Simulation summary

Task: estimate the PBEsol result for Co₄GeSi₃ (space group Pm, no. 6) (on the lattice of Pt4GeSi3).
Answer: D(E) averaged from about 0.2 eV below to about 0.2 eV above EF 0.844 states/eV per atom

Q: What does SCAN give for Al₂PtMn₆ (space group P-62m, no. 189) (at 5 GPa) (remark: doubtful)?
A: The D(E) averaged from about 0.2 eV below to about 0.2 eV above EF is 1.033 states/eV per atom.

Q: What does r2SCAN give for Ga₂Nb (space group P6/mmm, no. 191)?
A: The D(E) averaged from about 0.2 eV below to about 0.2 eV above EF is 0.496 states/eV per atom and the mean Fermi speed is 4.638 10⁵ m/s.

Task: estimate the PBE result for Ni₃PtSi₄ (space group R3, no. 146) (-4.5% biaxial strain in the (0001) plane, other dimensions held).
Answer: D(E) averaged from about 0.2 eV below to about 0.2 eV above EF 0.373 states/eV per atom, strain energy 68.49 meV atom⁻¹ and mean in-plane normal stress in the tension-positive convention -21.84 GPa

Q: What does PBE give for B2 cobalt aluminide (at 2.5 GPa)?
A: The D(E) averaged from about 0.2 eV below to about 0.2 eV above EF is 0.387 states/eV per atom.

Q: What does r2SCAN give for NiAs-type IrSn (space group P63/mmc)?
A: The D(E) averaged from about 0.2 eV below to about 0.2 eV above EF is 0.377 states/eV per atom and the mean Fermi speed is 8.133 10⁵ m/s.

Task: estimate the r2SCAN result for Sr2RuNbO6 (space group P4/mmm).
Answer: D(E) averaged from about 0.2 eV below to about 0.2 eV above EF 0.190 states/eV per atom and largest atomic spin magnetic moment 0.937 μ_B

Task: estimate the LDA result for Ga₂Fe₆C (space group P4/mmm, no. 123).
Answer: D(E) averaged from about 0.2 eV below to about 0.2 eV above EF 0.796 states/eV per atom, spin polarization near the Fermi level -62.06 % and largest atomic spin magnetic moment 2.240 μ_B

Q: What does r2SCAN give for Ti₂NbHfSi₄ (space group Pmmm, no. 47) (at 4 GPa)?
A: The D(E) averaged from about 0.2 eV below to about 0.2 eV above EF is 0.505 states/eV per atom.

Task: estimate the LAK result for Ti3Sn (space group Cmcm) (+2% uniaxial strain along [010], other dimensions held).
Answer: D(E) averaged from about 0.2 eV below to about 0.2 eV above EF 0.821 states/eV per atom

Q: What does r²SCAN+rVV10 give for FeS (iron(II) sulfide) (space group P6₃/mmc, no. 194)?
A: The D(E) averaged from about 0.2 eV below to about 0.2 eV above EF is 0.777 states/eV per atom and the mean Fermi speed is 2.936 10⁵ m/s.

Q: What does r2SCAN give for Pt2NiSi6 (space group Immm)?
A: The D(E) averaged from about 0.2 eV below to about 0.2 eV above EF is 0.241 states/eV per atom.

Q: What does r2SCAN give for NiCeSi₂ (space group Cmcm, no. 63) (-1% biaxial strain in the (001) plane)?
A: The D(E) averaged from about 0.2 eV below to about 0.2 eV above EF is 0.880 states/eV per atom.

Task: estimate the PBE result for V2SeS (space group Pmmn) (+1.6% biaxial strain in the (010) plane).
Answer: D(E) averaged from about 0.2 eV below to about 0.2 eV above EF 0.872 states/eV per atom

Task: estimate the r2SCAN result for MoCo (space group Pm-3m) (remark: not the ground state).
Answer: D(E) averaged from about 0.2 eV below to about 0.2 eV above EF 0.766 states/eV per atom, mean Fermi speed 5.072 10⁵ m/s, spin polarization near the Fermi level 17.16 % and largest atomic spin magnetic moment 1.819 μ_B

Q: What does r2SCAN give for InAg (space group C2/m, no. 12) (-3.6% biaxial strain in the (001) plane)?
A: The D(E) averaged from about 0.2 eV below to about 0.2 eV above EF is 0.284 states/eV per atom, the mean Fermi speed is 12.84 10⁵ m/s, the strain energy is 21.25 meV atom⁻¹ and the mean in-plane normal stress in the tension-positive convention is -4.749 GPa.

Q: What does r2SCAN give for NbHf₂O₆ (space group P-3m1, no. 164) (+3% biaxial strain in the (0001) plane, other dimensions held) (remark: doubtful: the average over energy may be far from the value at the Fermi level itself, and can even change the other way)?
A: The D(E) averaged from about 0.2 eV below to about 0.2 eV above EF is 0.751 states/eV per atom.

Q: What does optB88-vdW give for Nb₂HfN₃ (space group P-3m1, no. 164)?
A: The D(E) averaged from about 0.2 eV below to about 0.2 eV above EF is 0.423 states/eV per atom.

Task: estimate the r2SCAN result for D022 Pd₃V (space group I4/mmm, no. 139).
Answer: D(E) averaged from about 0.2 eV below to about 0.2 eV above EF 0.797 states/eV per atom, mean Fermi speed 3.387 10⁵ m/s, spin polarization near the Fermi level 43.54 % and largest atomic spin magnetic moment 1.401 μ_B

Q: What does PBE give for TaReAs₃ (space group Cm, no. 8) (+2% biaxial strain in the (100) plane)?
A: The D(E) averaged from about 0.2 eV below to about 0.2 eV above EF is 0.373 states/eV per atom.

Task: estimate the PBEsol result for VTi (space group P-6m2, no. 187).
Answer: D(E) averaged from about 0.2 eV below to about 0.2 eV above EF 1.754 states/eV per atom and mean Fermi speed 2.461 10⁵ m/s

Task: estimate the PBEsol result for Os (space group P63/mmc) (remark: doubtful).
Answer: D(E) averaged from about 0.2 eV below to about 0.2 eV above EF 0.571 states/eV per atom

Q: What does PBE+rVV10L give for beta-indium(III) selenide?
A: The D(E) averaged from about 0.2 eV below to about 0.2 eV above EF is 0.069 states/eV per atom.

Task: estimate the AM05 result for hcp nickel (space group P6₃/mmc, no. 194) (at 4.5 GPa).
Answer: D(E) averaged from about 0.2 eV below to about 0.2 eV above EF 1.972 states/eV per atom, mean Fermi speed 1.974 10⁵ m/s, spin polarization near the Fermi level -82.98 % and largest atomic spin magnetic moment 0.590 μ_B
Measurements on Ni (fcc, Fm-3m) at ambient pressure find an ordered moment of 0.6 μB (for Ni, 0 K, neutron diffraction).

Q: What does r2SCAN give for CuRh (space group P-6m2, no. 187) (remark: doubtful)?
A: The D(E) averaged from about 0.2 eV below to about 0.2 eV above EF is 1.024 states/eV per atom, the spin polarization near the Fermi level is -49.72 % and the largest atomic spin magnetic moment is 0.573 μ_B.

Q: What does PBE+D3(BJ) give for ReSSe (space group P-3m1, no. 164)?
A: The D(E) averaged from about 0.2 eV below to about 0.2 eV above EF is 0.573 states/eV per atom.

Q: What does rev-vdW-DF2 give for CdI2-type palladium ditelluride (on the lattice of NiTe2)?
A: The D(E) averaged from about 0.2 eV below to about 0.2 eV above EF is 0.487 states/eV per atom.

Q: What does LDA give for PbInS (space group R-3m, no. 166)?
A: The D(E) averaged from about 0.2 eV below to about 0.2 eV above EF is 0.497 states/eV per atom.

Task: estimate the LDA (VWN) result for hcp copper (+1.5% biaxial strain in the (10-10) plane).
Answer: D(E) averaged from about 0.2 eV below to about 0.2 eV above EF 0.328 states/eV per atom and mean Fermi speed 9.700 10⁵ m/s

Task: estimate the r2SCAN result for Ag₆PAs (space group P-6m2, no. 187).
Answer: D(E) averaged from about 0.2 eV below to about 0.2 eV above EF 0.147 states/eV per atom

Q: What does AM05 give for Cu₂MgSnS₄ (copper magnesium tin sulfide) (space group P-3m1, no. 164) (at 4 GPa)?
A: The D(E) averaged from about 0.2 eV below to about 0.2 eV above EF is 0.461 states/eV per atom.

Task: estimate the PBEsol result for GeSi₆C (space group Pm, no. 6) (+3% biaxial strain in the (010) plane) (remark: doubtful).
Answer: D(E) averaged from about 0.2 eV below to about 0.2 eV above EF 0.132 states/eV per atom